Computed values

Pm-3m LaMg(111) on I-42m Zr3GeO8(101) / r2SCAN+rVV10 with HSE06 band edges (remark: this method failed a lab check: a barrier's change between two metals on one substrate) / n-type barrier height 0.91 eV / p-type barrier height 4.81 eV
P63mc BeO(11-20) on Fm-3m Ag(100) / r2SCAN+rVV10 (remark: this method missed its lab check) / total (electronic + ionic) out-of-plane dielectric constant of the film 6.70
Pd(111) in contact with B-terminated aluminium diboride-type TiB$_{2}$(0001) / r2SCAN+rVV10 / separation between the metal and substrate slabs 1.94 Å
BeO(10$\bar{1}$0) deposited on rhombohedral CuAlO$_{2}$(11$\bar{2}$0) / r2SCAN+rVV10 / ideal work of separation (W$_{sep}$) 0.89 J/m² / shortest interatomic distance across the interface 1.68 Å / interface dipole potential step ΔV -0.24 eV